Simulation summary

At the ωB97M-V/SMD//B3LYP-D4 level, the first intermediate in the aqueous cleavage of the Si-O bond of Si-OH at a corner of the cage Si4O6, whose other corners bear H (a cluster model of SiO2) by water (helped by H3PO4) (3 further explicit waters, etchant at 1 mol/L, associative path; at this point: adduct) shows a Si-O Wiberg bond order (bond to the leaving group) of 0.77, an intrinsic atomic orbital charge on the central Si of 1.87 e and an intrinsic atomic orbital charge on the leaving O of -0.89 e.

At the ωB97M-V/SMD//B3LYP-D4 level, the third intermediate in the aqueous cleavage of the Si-O bond of SiF3-OHf(OH)3 (a cluster model of a silicate of Hf) by water (helped by H3PO4) (3 further explicit waters, etchant at 1 mol/L, associative path; at this point: adduct) shows a Si-O Wiberg bond order (bond to the leaving group) of 0.49, an intrinsic atomic orbital charge on the central Si of 1.95 e and an intrinsic atomic orbital charge on the leaving O of -0.83 e.